Calculated properties

| Compound | Symmetry | System | Method | Result |
|---|---|---|---|---|
| Ta5Mo3 | I4mm | substitutional vanadium impurity at the tantalum site (site 1 of 4), 1 out of 20 | r2SCAN | average DOS within approximately ±0.4 eV of the Fermi level 0.870 states/eV per atom |
| Sr2P | R-3m | - | MACE-MPA-0 (machine-learned potential) | ΔHf -0.87 eV per atom |
| (0 0 1) AgAs2 surface | P2_1/c | t_film = 15.4 Å | rev-vdW-DF2 | electron affinity 4.65 eV |
| Mg2ZrPt3 | P-3m1 | substitutional indium impurity at the magnesium site (In_Mg) (site 3 of 3), 1 out of 12 | WC | average DOS within approximately ±0.4 eV of the Fermi level 0.491 states/eV per atom |